First-principles data

a vacancy of O at the 180° domain wall on (010) in polar orthorhombic (Pca21) Hf0.5Zr0.5O2, with the tetragonal pattern reversed and the polar layers in register, which is locally Pbca, cations ordered in planes that alternate along c, charge +2, defect at (0.25, 0.75, 0.25) of the non-polar parent's cell, 3-fold O site, one defect per 53 Å² of wall, wall moving with oxygen crossing the cation plane / HSE06 on r²SCAN+rVV10 geometries (remark: not checked against measurements) / ΔE‡ for motion of the undefected domain wall, same area of wall: 0.849 eV
La in place of Hf paired with a vacancy of O at the 180° domain wall on (100) in polar orthorhombic (Pca21) Hf0.5Zr0.5O2, with the tetragonal pattern reversed and the polar layers in register, cations ordered in planes that alternate along c, charge +1, defect at (0, 0, 0) and (-0.25, -0.25, -0.25) of the non-polar parent's cell, 3-fold O site, one defect per 51 Å² of wall, wall moving with oxygen crossing the cation plane / LDA on r²SCAN+rVV10 geometries (remark: not checked against measurements) / ΔE‡ for motion of the undefected domain wall, same area of wall: 0.138 eV
substitutional Sm_Hf defect at the (010) 180° domain wall of Pca2_1 Hf₀.₅Zr₀.₅O₂, opposite sign of tetragonal distortion in the two domains, no polar-layer offset, local Pbca structure, cations layered along [001], defect of charge -1 at fractional coordinates (0, 0, 0) of the paraelectric parent, wall area 53 Å² per defect, oxygen crosses the cation plane as the wall moves / LDA on r²SCAN+rVV10 geometries (remark: not checked against measurements) / ΔE‡ for motion of the undefected domain wall, same area of wall: 0.766 eV
substitutional H_O defect at the (010) 180° domain wall of Pca2_1 Hf₀.₅Zr₀.₅O₂, wall propagation by O passage through the cation plane, tetragonal mode flipped with zero polar-layer shift (local Pbca stacking), (001)-layered cations, defect charge +1, 4-fold O site at (0.25, 0.25, 0.25) of the nonpolar prototype cell, areal defect density 1/(53 Å²) / r²SCAN+rVV10 (remark: not checked against measurements) / ΔE‡ for motion of the undefected domain wall, same area of wall: 0.743 eV
substitutional B_Hf defect at the (010) 180° domain wall of Pca2_1 Hf₀.₅Zr₀.₅O₂, opposite sign of tetragonal distortion in the two domains, no polar-layer offset, local Pbca structure, cations layered along [001], defect of charge -1 at fractional coordinates (0, 0, 0) of the paraelectric parent, wall area 53 Å² per defect, oxygen crosses the cation plane as the wall moves / r²SCAN on r²SCAN+rVV10 geometries (remark: not checked against measurements) / ΔE‡ for motion of the undefected domain wall, same area of wall: 0.774 eV
Ta in place of Zr at the 180° domain wall on (010) in polar orthorhombic (Pca21) ZrO2, with the tetragonal pattern reversed and the polar layers in register, which is locally Pbca, charge +1, defect at (0, 0, 0) of the non-polar parent's cell, one defect per 54 Å² of wall, wall moving with oxygen crossing the cation plane / PBEsol on r²SCAN+rVV10 geometries (remark: not checked against measurements) / ΔE‡ for motion of the undefected domain wall, same area of wall: 0.650 eV
oxygen vacancy point defect sitting on the 180° wall between ferroelectric domains, wall plane (100), in the tetragonal phase of PbTiO₃, epitaxially strained to SrTiO₃ (a and b fixed), charge state q = +2, defect at fractional coordinates (0.5, 0.5, 0) of the non-polar parent cell, one defect per 65 Å² of wall, planar wall motion / PBEsol on r²SCAN+rVV10 geometries (remark: not checked against measurements) / ΔE‡ for motion of the undefected domain wall, same area of wall: 0.317 eV
Si_Al at the 180° domain wall parallel to (21-30) in hexagonal wurtzite AlN, IDB* wall with one kink per 2.5 unit cells, moving by kink propagation, q = +1, wall area per defect 82 Å² / HSE06 on r²SCAN+rVV10 geometries (remark: not checked against measurements) / ΔE‡ for motion of the undefected domain wall, same area of wall: 1.011 eV
substitutional N_O defect at the (110) 180° domain wall of Pca2_1 HfO₂, with the tetragonal pattern reversed and the polar layers in register, charge -1, defect at (0.25, 0.75, 0.25) of the non-polar parent's cell, 3-fold O site, one defect per 73 Å² of wall, wall moving with oxygen crossing the cation plane / r²SCAN+rVV10 (remark: not checked against measurements; depends on the cell's width) / ΔE‡ for motion of the undefected domain wall, same area of wall: 0.264 eV
W_Nb defect at the (11-20) 180° domain wall in R3c LiNbO₃, on the Y wall with the defect in charge state +1 at (0, 0, 0) of the paraelectric parent's rhombohedral cell, one defect every 82 Å² of wall / r²SCAN on r²SCAN+rVV10 geometries (remark: not checked against measurements) / ΔE‡ for motion of the undefected domain wall, same area of wall: 0.214 eV
lanthanum replacing zirconium paired with a vacancy of oxygen at the 180-degree domain wall on (010) in polar orthorhombic (Pca21) ZrO₂, same tetragonal distortion in both domains, no polar-layer offset, q = +1, complex at nonpolar parent coordinates (0, 0, 0) and (-0.25, -0.25, -0.25), 3-coordinate O site, 54 Å² of DW per complex, DW motion without O leaving its cation tetrahedron / PBEsol on r²SCAN+rVV10 geometries (remark: not checked against measurements) / ΔE‡ for motion of the undefected domain wall, same area of wall: 0.098 eV
Fe on the Ti site at the 180° ferroelectric domain wall on the (100) plane in tetragonal PbTiO₃, epitaxially strained to SrTiO₃ (a and b fixed), charge state q = -1, defect at fractional coordinates (0.5, 0.5, 0.5) of the non-polar parent cell, one defect per 65 Å² of wall, planar wall motion / LDA on r²SCAN+rVV10 geometries (remark: not checked against measurements; may not be converged with the cell's length) / ΔE‡ for motion of the undefected domain wall, same area of wall: 0.360 eV
substitutional Sc on the Ga site with a paired N vacancy at the 180° domain boundary on the (21-30) plane in wurtzite GaN, IDB* domain wall, kink-to-kink distance 2½ cells, step carried by the kinks already present, charge +1, two-site defect at (0.333, 0.667, 0) and (-0.333, 0.333, 0) of the nonpolar parent unit cell, planar defect density of 1 per 87 Å² of wall / PBEsol on r²SCAN+rVV10 geometries (remark: not checked against measurements) / ΔE‡ for motion of the undefected domain wall, same area of wall: 1.095 eV
F in place of O at the head-to-tail 90° domain wall on (101) in tetragonal PbTiO3, charge +1, defect at (0.5, 0.5, 0) of the non-polar parent's cell, one defect per 89 Å² of wall / r²SCAN+rVV10 (remark: not checked against measurements; a lower bound) / ΔE‡ for motion of the undefected domain wall, same area of wall: 0.043 eV
substitutional Y_Zr defect at the (010) 180° domain wall of Pca2_1 ZrO₂, tetragonal mode in phase across the wall, in-register polar layers, -1 charge state, defect position (0, 0, 0) in nonpolar parent cell units, one defect every 54 Å² of wall, non-crossing wall motion (O within its cation tetrahedron) / r²SCAN on r²SCAN+rVV10 geometries (remark: not checked against measurements) / ΔE‡ for motion of the undefected domain wall, same area of wall: 0.056 eV
O_N at the 180° domain wall parallel to (10-10) in hexagonal wurtzite AlN, zigzag inversion domain boundary IDB*, +2% biaxial strain in the basal plane, charge state +1, one defect per 93 Å² of wall area, wall kept planar as it moves / HSE06 on r²SCAN+rVV10 geometries (remark: not checked against measurements) / ΔE‡ for motion of the undefected domain wall, same area of wall: 2.491 eV
substitutional Gd_Hf defect at the (010) 180° domain wall of Pca2_1 HfO₂, tetragonal mode in phase across the wall, in-register polar layers, -1 charge state, defect position (0, 0, 0) in nonpolar parent cell units, one defect every 53 Å² of wall, non-crossing wall motion (O within its cation tetrahedron) / PBEsol on r²SCAN+rVV10 geometries (remark: not checked against measurements) / ΔE‡ for motion of the undefected domain wall, same area of wall: 0.234 eV
aluminum replacing hafnium paired with a vacancy of oxygen at the 180-degree domain wall on (010) in polar orthorhombic (Pca21) HfO₂, same tetragonal distortion in both domains, no polar-layer offset, q = +1, complex at nonpolar parent coordinates (0, 0, 0) and (-0.25, -0.25, 0.25), 3-coordinate O site, 53 Å² of DW per complex, DW motion without O leaving its cation tetrahedron / HSE06 on r²SCAN+rVV10 geometries (remark: not checked against measurements) / ΔE‡ for motion of the undefected domain wall, same area of wall: 0.254 eV
yttrium replacing hafnium paired with a vacancy of oxygen at the 180-degree domain wall on (100) in polar orthorhombic (Pca21) Hf₀.₅Zr₀.₅O₂, tetragonal pattern: kept, polar layers: in register, cation order: alternating planes along c, defect charge: +1, positions in nonpolar parent cell: (0, 0, 0) and (0.25, -0.25, 0.25), O site coordination: 3, wall area per defect: 51 Å², wall motion path: O stays in its cation tetrahedron / HSE06 on r²SCAN+rVV10 geometries (remark: not checked against measurements; depends on the cell's width) / ΔE‡ for motion of the undefected domain wall, same area of wall: 0.297 eV
Sc substituting for Ga paired with O substituting for N at the 180° domain wall on (21-30) in wurtzite GaN, IDB* domain wall, kink-to-kink distance 2½ cells, step carried by the kinks already present, charge +1, two-site defect at (0.333, 0.667, 0) and (-0.333, 0.333, 0) of the nonpolar parent unit cell, planar defect density of 1 per 87 Å² of wall / PBEsol on r²SCAN+rVV10 geometries (remark: not checked against measurements) / ΔE‡ for motion of the undefected domain wall, same area of wall: 1.095 eV
wurtzite AlN with a proton bonded to N at its 180° (11-20) domain wall, a-plane (armchair) inversion domain boundary, q = +1, one defect in every 107 Å² of boundary, no bowing during motion / LDA on r²SCAN+rVV10 geometries (remark: not checked against measurements) / ΔE‡ for motion of the undefected domain wall, same area of wall: 1.946 eV
a proton bound to O at the 180° domain wall on (010) in polar orthorhombic (Pca21) ZrO2, with the tetragonal pattern kept and the polar layers in register, charge +1, defect at (0.25, 0.75, 0.25) of the non-polar parent's cell, 3-fold O site, one defect per 54 Å² of wall, wall moving with oxygen staying in its cation tetrahedron / PBEsol on r²SCAN+rVV10 geometries (remark: not checked against measurements) / ΔE‡ for motion of the undefected domain wall, same area of wall: 0.098 eV
substitutional Al_Zr defect at the (010) 180° domain wall of Pca2_1 ZrO₂, Pbca-like wall, tetragonal mode reversed, polar layers in registry, charge state -1, defect at (0, 0, 0) in the nonpolar parent cell, one defect per 54 Å² of wall, wall motion with O passing through the cation plane / r²SCAN on r²SCAN+rVV10 geometries (remark: not checked against measurements) / ΔE‡ for motion of the undefected domain wall, same area of wall: 0.688 eV
substitutional Al_Hf defect at the (010) 180° domain wall of Pca2_1 Hf₀.₅Zr₀.₅O₂, with the tetragonal pattern reversed and the polar layers in register, which is locally Pbca, cations ordered in planes that alternate along c, at +1% biaxial strain across the polar axis, charge -1, defect at (0, 0, 0) of the non-polar parent's cell, one defect per 53 Å² of wall, wall moving with oxygen crossing the cation plane / LDA on r²SCAN+rVV10 geometries (remark: not checked against measurements) / ΔE‡ for motion of the undefected domain wall, same area of wall: 0.783 eV
proton bound to O at the 180° domain wall on (11-20) in R3c LiTaO3, on the Y wall with the defect in charge state +1 at (0.625, 0.875, 0.25) of the paraelectric parent's rhombohedral cell, one defect every 81 Å² of wall / LDA on r²SCAN+rVV10 geometries (remark: not checked against measurements) / ΔE‡ for motion of the undefected domain wall, same area of wall: 0.126 eV
gadolinium replacing hafnium paired with a vacancy of oxygen at the 180-degree domain wall on (010) in polar orthorhombic (Pca21) Hf₀.₅Zr₀.₅O₂, with tetragonal displacements inverted across the wall and no slip of the polar layers, giving local Pbca order, alternating cation planes normal to c, defect associate of charge +1 occupying (0, 0, 0) and (0.25, -0.25, 0.25) in reduced coordinates of the nonpolar parent, 3-fold oxygen site, 53 Å² of wall per associate, wall motion taking oxygen across the cation plane / r²SCAN+rVV10 (remark: not checked against measurements) / ΔE‡ for motion of the undefected domain wall, same area of wall: 0.743 eV
Nb on the Ti site at the 180° ferroelectric domain wall on the (110) plane in tetragonal PbTiO₃, strained to match SrTiO₃ in a and b, defect carrying charge +1 at (0.5, 0.5, 0.5) in units of the non-polar parent's lattice vectors, sheet density of one defect per 91 Å² of wall / PBEsol on r²SCAN+rVV10 geometries (remark: not checked against measurements) / ΔE‡ for motion of the undefected domain wall, same area of wall: 0.330 eV
substitutional La_Hf defect at the (010) 180° domain wall of Pca2_1 HfO₂, tetragonal mode in phase across the wall, in-register polar layers, -1 charge state, defect position (0, 0, 0) in nonpolar parent cell units, one defect every 53 Å² of wall, non-crossing wall motion (O within its cation tetrahedron) / r²SCAN+rVV10 (remark: not checked against measurements) / ΔE‡ for motion of the undefected domain wall, same area of wall: 0.264 eV
substitutional N_O defect at the (010) 180° domain wall of Pca2_1 Hf₀.₅Zr₀.₅O₂, with the tetragonal pattern reversed and the polar layers in register, which is locally Pbca, cations ordered in planes that alternate along c, at +1% biaxial strain across the polar axis, charge -1, defect at (0.25, 0.75, 0.25) of the non-polar parent's cell, 3-fold O site, one defect per 53 Å² of wall, wall moving with oxygen crossing the cation plane / PBEsol on r²SCAN+rVV10 geometries (remark: not checked against measurements) / ΔE‡ for motion of the undefected domain wall, same area of wall: 0.762 eV
F in place of O at the 180° domain wall on (010) in polar orthorhombic (Pca21) Hf0.5Zr0.5O2, with the tetragonal pattern kept and the polar layers in register, cations ordered in planes that alternate along c, charge +1, defect at (0.25, 0.75, 0.25) of the non-polar parent's cell, 3-fold O site, one defect per 53 Å² of wall, wall moving with oxygen staying in its cation tetrahedron / HSE06 on r²SCAN+rVV10 geometries (remark: not checked against measurements) / ΔE‡ for motion of the undefected domain wall, same area of wall: 0.145 eV
N_O defect at the (11-20) 180° domain wall in R3c LiNbO₃, on the Y wall with the defect in charge state -1 at (0.25, 0.625, 0.875) of the paraelectric parent's rhombohedral cell, one defect every 82 Å² of wall / LDA on r²SCAN+rVV10 geometries (remark: not checked against measurements) / ΔE‡ for motion of the undefected domain wall, same area of wall: 0.141 eV
Sc substituting for Al paired with O substituting for N at the 180° domain wall on (21-30) in wurtzite AlN, IDB* domain wall, kink-to-kink distance 2½ cells, step carried by the kinks already present, charge +1, two-site defect at (0.333, 0.667, 0) and (-0.333, 0.333, 0) of the nonpolar parent unit cell, planar defect density of 1 per 82 Å² of wall / r²SCAN on r²SCAN+rVV10 geometries (remark: not checked against measurements) / ΔE‡ for motion of the undefected domain wall, same area of wall: 1.027 eV